Simulation summary

crystal, symmetry, case, theory, theoretical minimum direct energy gap [eV], measured
SnSe2 (tin(IV) selenide), "R-3m, no. 166", 1.5 GPa, TPSSh, 0.934, "SnSe2 (CdI2 type, P-3m1) at ambient pressure: smallest direct gap 1.62 eV (single crystal, 300 K, forbidden direct transitions, optical absorption edge)"
InS (indium(II) sulfide), "Fmm2, no. 42", -, HSE06+D3, 1.834, "InS (β, orthorhombic): smallest direct gap 2.58 eV"